Hf3 Ni2 Zr2 [Cmmm]; r2SCAN; ρ_calc 10.35 g/cc; energy above the lowest-energy combination of other phases 103 meV/atom; cohesive energy per atom 5.88 eV/atom; DOS at EF 1.07 per eV per atom
hcp Tl, treated as non-magnetic; r2SCAN; ρ_calc 11.28 g/cc; cohesive energy per atom 2.08 eV/atom; DOS at EF 0.405 per eV per atom; vs lab value: Tl (hcp, P63/mmc): density = 11.8 g/cm³ (293 K), cohesive energy = 182.2 kJ/mol, or 1.888 eV per atom (sublimation enthalpy at 298 K)
Rb1 Sc1 Te2 [R-3m]; r2SCAN; ρ_calc 4.67 g/cc; energy above the lowest-energy combination of other phases -42 meV/atom; cohesive energy per atom 3.80 eV/atom
Cl1 K3 Te1 [Pnma]; r2SCAN+rVV10; ρ_calc 2.44 g/cc; energy above the lowest-energy combination of other phases 39 meV/atom; cohesive energy per atom 2.92 eV/atom
beta1-Cu3Al [Fm-3m]; r2SCAN; ρ_calc 7.48 g/cc; cohesive energy per atom 4.00 eV/atom; DOS at EF 0.257 per eV per atom
LiAg4F7 [P1]; r2SCAN; ρ_calc 5.96 g/cc; energy above the lowest-energy combination of other phases 20 meV/atom; cohesive energy per atom 3.15 eV/atom
Cr3 La2 Mo1 O12 Sr2 [C2/m]; r2SCAN; ρ_calc 6.28 g/cc; energy above the lowest-energy combination of other phases 15 meV/atom; cohesive energy per atom 6.05 eV/atom
ordered CaSe0.2S0.8 [I4/mmm]; r2SCAN; ρ_calc 2.85 g/cc; energy above the lowest-energy combination of other phases 8 meV/atom; cohesive energy per atom 4.90 eV/atom